Calculated properties

Crystal  Space group  Method  Remark  ΔH_mix relative to HfS₂ (P3̄m1) and HfSe₂ (P3̄m1) [meV/atom]
HfSeS  P2/m  LDA  doubtful: it includes the strain energy of another functional's geometry  2.687
trigonal ordered HfSe₁.₅S₀.₅  P3̄m1  MS0  doubtful: it includes the strain energy of another functional's geometry  2.564